First-principles data

crystal & system & theory & remark & result \\
\hline
O-O-bond-conserving cleavage of the Si-N bond of Si(NH₂)(OH)₂-N(SiH₃)₂ by anionic HO₂⁻ in water (cluster model of silicon nitride) & explicit solvation by 3 further H2O, 1 mol dm⁻³ etchant, by an associative mechanism & ωB97M-V/C-PCM//B3LYP-D4 & this method missed its lab check; in ωB97M-V/SMD it lies below a neighboring minimum, so is no barrier from that side & free energy of the H-transfer transition state TS4 relative to the isolated reactants at 25 °C 42.3 kJ/mol \\
aqueous-phase Si–N bond breaking by H₃PO₄ in silicon nitride modeled by the SiF₃-N(SiH₃)₂ cluster & explicit solvation by 2 further H2O, 1 mol dm⁻³ etchant, by an associative mechanism & r2SCAN-D4/SMD//B3LYP-D4 & this method missed its lab check & free energy ΔG at 25 °C of transition state 4 (formation of the Si-O bond) relative to the free reactants 34.9 kJ/mol; G(INT4, adduct) − G(separated reactants) at 25 °C -2.6 kJ/mol; Gibbs free energy of TS5 (H transfer) relative to the separated reactants at 25 °C -3.4 kJ/mol; ΔG(INT5, adduct) at 25 °C relative to separated reactants -5.5 kJ/mol; Gibbs energy of the sixth transition state relative to the separated reactants (Si-N breaks and H transfer, 25 °C) 10.7 kJ/mol; G_rel of the product complex (25 °C, reference: infinitely separated reactants) -22.5 kJ/mol \\
the aqueous cleavage of the Si-O bond of SiF3-OSi(OH)3 (a cluster model of SiO2) by OH⁻ & 6 further explicit waters, etchant at 1 mol/L, associative path & PBE0-D3(BJ)/SMD//B3LYP-D4 & this method missed its lab check; in ωB97M-V/SMD it lies below a neighboring minimum, so is no barrier from that side & ΔG(isolated reactants → TS4 with 2 H transfers) at 25 °C -30.9 kJ/mol; Gibbs free energy of TS5 (H transfer) relative to the separated reactants at 25 °C -31.5 kJ/mol \\
aqueous Ti(OH)₃-OTi(OH)₃ + H₂O₂ reaction (Ti–O cleaved, etchant O–O bond preserved, TiO₂ cluster model) & microsolvated by 3 extra waters, 1 mol/L etchant, metal binds the entering ligand first & PBE0-D3(BJ)/SMD//B3LYP-D4 & this method missed its lab check; includes the metal's uptake of water; the metal may hold too few waters; forms with a further bridge, which can be much lower, were left out & relative Gibbs energy of TS4 (Ti-O bond breaking, 25 °C, separated reactants set to zero) 28.6 kJ/mol \\
reaction of SiF₃–OSi(OH)F₂ (model compound for SiO₂) with HF and the H₃O⁺ ion that cleaves the Si–O linkage in water & associative mechanism, 3 additional explicit waters, preformed etchant complex at 1 mol/L & ωB97M-V/C-PCM//B3LYP-D4 & this method missed its lab check & relative Gibbs energy of TS4 (Si-O bond breaking, 25 °C, separated reactants set to zero) 49.4 kJ/mol; G_rel of the product complex (25 °C, reference: infinitely separated reactants) 45.7 kJ/mol \\
HF₂⁻-induced splitting of the Ge–N bond in the oxidized germanium nitride surface model GeF₃-NHGe(OH)₃ under aqueous conditions & explicit solvation by 3 further H2O, 1 mol dm⁻³ etchant, by an associative mechanism & PBE0-D3(BJ)/SMD//B3LYP-D4 & this method missed its lab check & fourth-TS Gibbs energy measured from the separated reactants, Ge-F forms and H transfer, 25 °C -22.0 kJ/mol; G(INT4, adduct) − G(separated reactants) at 25 °C -81.9 kJ/mol; Gibbs free energy of the fifth transition state (2 H transfers) relative to the separated reactants at 25 °C -61.8 kJ/mol; ΔG(INT5, adduct) at 25 °C relative to separated reactants -83.7 kJ/mol; Gibbs energy of the sixth transition state relative to the separated reactants (Ge-N breaks and H transfer, 25 °C) -35.6 kJ/mol; G_rel of the product complex (25 °C, reference: infinitely separated reactants) -103.0 kJ/mol \\
the aqueous cleavage of the Si-O bond of Si(NH2)2(OH)-OSiH3 (a cluster model of silicon oxynitride) by H3PO4 with H3O⁺ & 3 further explicit waters, etchant at 1 mol/L, its parts already together, associative path & ωB97M-V/C-PCM//B3LYP-D4 & this method missed its lab check; in ωB97M-V/SMD it lies below a neighboring minimum, so is no barrier from that side & free energy of the H-transfer transition state TS4 relative to the isolated reactants at 25 °C -15.0 kJ/mol; ΔG_rel(TS6) vs. separated reactants, H transfer, 25 °C -84.1 kJ/mol; relative Gibbs energy of transition state 7 (separated reactants = 0), H transfer, 25 °C -59.4 kJ/mol \\
HO₂⁻-mediated scission of Ti-N in Ti(OH)₃-NHTi(OH)₃ (oxidised-surface cluster model of Ti nitride) in water, without breaking the O-O bond of HO₂⁻ & microsolvated by 3 extra waters, 1 mol/L etchant, metal binds the entering ligand first & ωB97M-V/SMD//B3LYP-D4 & this method missed its lab check; includes the metal's uptake of water; the metal may hold too few waters; forms with a further bridge, which can be much lower, were left out & relative Gibbs energy of TS4 (Ti-N bond breaking, 25 °C, separated reactants set to zero) -83.3 kJ/mol; G_rel of the product complex (25 °C, reference: infinitely separated reactants) -159.3 kJ/mol \\
Zr-O bond breaking by H₂SO₄(aq) in ZrO₂ modeled as a Zr(OH)₃-OZr(OH)₃ cluster & 3 additional explicit water molecules, 1 M preassociated etchant, incoming ligand binds to the metal first & LC-ωPBE-D3(BJ)/SMD//B3LYP-D4 & this method missed its lab check; includes the metal's uptake of water; the metal may hold too few waters; forms with a further bridge, which can be much lower, were left out & relative Gibbs energy of TS4 (Zr-O bond breaking, 25 °C, separated reactants set to zero) -108.3 kJ/mol \\
oxidation of SiH₂(NH₂)-H at its Si-H bond by HO₂⁻ in aqueous solution (cluster model of H-rich nitride or polysilazane) & 3 extra explicit H2O, [etchant] = 1 M, multistep oxidation pathway & DLPNO-CCSD(T)/CBS//B3LYP-D4 plus ωB97M-V/SMD solvation & this method missed its lab check & Gibbs energy of the fourth transition state relative to the separated reactants (H-O forms, Si-H breaks and O-O breaks, 25 °C) 38.0 kJ/mol; G_rel of the product complex (25 °C, reference: infinitely separated reactants) -452.8 kJ/mol \\
aqueous cleavage of the Ge-O bond of Ge(OH)3-OSiH3 (a cluster model of SiGe's oxide) by oxalic acid & explicit solvation by 3 further H2O, 1 mol dm⁻³ etchant, by an associative mechanism & r2SCAN-D4/SMD//B3LYP-D4 & this method missed its lab check; in ωB97M-V/SMD it lies below a neighboring minimum, so is no barrier from that side & free energy of the H-transfer transition state TS4 relative to the isolated reactants at 25 °C -5.3 kJ/mol; ΔG_rel(TS6) vs. separated reactants, H transfer, 25 °C 18.4 kJ/mol \\
HF₂⁻ attack on a SiF₃-Ge(GeH₃)₃ cluster representing SiGe with Si–Ge bond rupture in aqueous medium & explicit solvation by 3 further H2O, 1 mol dm⁻³ etchant, by an associative mechanism & ωB97M-V/SMD//B3LYP-D4 & this method missed its lab check; in ωB97M-V/SMD it lies below a neighboring minimum, so is no barrier from that side & free energy of the H-transfer transition state TS4 relative to the isolated reactants at 25 °C -19.6 kJ/mol \\
aqueous-phase Si–N bond breaking by H₃PO₄ in silicon nitride modeled by the Si(NH₂)₂(OH)-NHSiH₃ cluster & 1 extra explicit H2O, 1 M etchant, associative mechanism & ωB97M-V/C-PCM//B3LYP-D4 & this method missed its lab check; no saddle was found, so a constrained structure stands in for it & relative Gibbs energy of TS4 (Si-N bond breaking, 25 °C, separated reactants set to zero) -29.2 kJ/mol \\
wet-etch scission of the Si-Si bond of the Si-rich SiN_x model cluster SiH(NH₂)₂-SiH₃ by HF & explicit solvation by 3 further H2O, 1 mol dm⁻³ etchant, by an associative mechanism & PBE0-D3(BJ)/SMD//B3LYP-D4 & this method missed its lab check & Gibbs energy of the fourth transition state relative to the separated reactants (Si-Si breaks, 25 °C) -13.1 kJ/mol; free energy of intermediate INT4 relative to the separated reactants, cleaved bond and new group on the reacting centre, 25 °C -41.7 kJ/mol; Gibbs free energy of TS5 (H transfer) relative to the separated reactants at 25 °C -39.9 kJ/mol; G_rel of the product complex (25 °C, reference: infinitely separated reactants) -152.3 kJ/mol \\
aqueous-phase oxidation of Al(OH)₂(H₂O)-PH₂ (a model cluster for AlP) with H₂O₂ at the Al-P bond & 3 extra explicit H2O, [etchant] = 1 M, multistep oxidation pathway & ωB97M-V/C-PCM//B3LYP-D4 & this method missed its lab check; probably too high, as this functional overestimates saddles with a long O-O bond; includes the metal's uptake of water; the metal may hold too few waters & Gibbs energy of the fourth transition state relative to the separated reactants (P-O forms, Al-P breaks, O-O breaks and H transfer, 25 °C) 15.3 kJ/mol \\
two-HF pathway for Zr–O cleavage in the Zr(OH)₃-OZr(OH)₃ model of ZrO₂ in aqueous solution & 3 additional explicit water molecules, 1 M preassociated etchant, incoming ligand binds to the metal first & r2SCAN-D4/SMD//B3LYP-D4 & this method missed its lab check; includes the metal's uptake of water; the metal may hold too few waters; forms with a further bridge, which can be much lower, were left out & ΔG(isolated reactants → TS4 with 2 H transfers) at 25 °C -129.0 kJ/mol; ΔG_INT4 relative to infinitely separated reactants (bond unbroken, new group other than water bound to the metal), 25 °C -132.9 kJ/mol; G_rel of the 5th TS (Zr-O bond scission, T = 25 °C, referenced to separated reactants) -126.3 kJ/mol; G_rel of the product complex (25 °C, reference: infinitely separated reactants) -153.4 kJ/mol \\